{"formula": "ordered CdSe0.125Te0.875", "sg": "#160", "xc": "PBEsol", "ΔH_f [eV atom⁻¹]": -0.39}
{"formula": "CoNiSn6", "sg": "R-3", "xc": "rev-vdW-DF2", "remark": "doubtful: it includes the strain energy of another functional's geometry", "ΔH_f [eV atom⁻¹]": -0.04}
{"formula": "CsNa2NbO4", "sg": "I-42m", "xc": "optB88-vdW", "ΔH_f [eV atom⁻¹]": -2.50}
{"formula": "Al3 B1 Co6 Y2", "sg": "#187", "xc": "MACE-MPA-0 (machine-learned potential)", "ΔH_f [eV atom⁻¹]": -0.36}
{"formula": "Ge1 I2 Se1 Sr4", "sg": "#10", "xc": "PBEsol", "ΔH_f [eV atom⁻¹]": -1.46}
{"formula": "Sr2Au3AlSi4", "sg": "P-4m2", "xc": "PBEsol", "ΔH_f [eV atom⁻¹]": -0.53}
{"formula": "Cr1 Ti5", "sg": "#65", "xc": "rMS-RPBEl", "remark": "doubtful: it includes the strain energy of another functional's geometry", "ΔH_f [eV atom⁻¹]": 0.06}
{"formula": "Nb3 O6 Sn1", "sg": "#182", "xc": "MS-B86bl", "remark": "doubtful: it includes the strain energy of another functional's geometry", "ΔH_f [eV atom⁻¹]": -2.05}
{"formula": "WMn2InB4", "sg": "Pmmm", "xc": "r2SCAN", "remark": "doubtful", "ΔH_f [eV atom⁻¹]": -0.18}
{"formula": "MnP2Se2", "sg": "P-3m1", "xc": "rev-vdW-DF2", "ΔH_f [eV atom⁻¹]": 0.10}
{"formula": "Ir1 Ni2 Pt1 Si5", "sg": "#44", "xc": "SevenNet-l3i5 (machine-learned potential)", "ΔH_f [eV atom⁻¹]": -0.43}
{"formula": "ordered Ga0.2Sc0.8N", "sg": "#166", "xc": "PET-OMat-S (machine-learned potential)", "ΔH_f [eV atom⁻¹]": -1.57}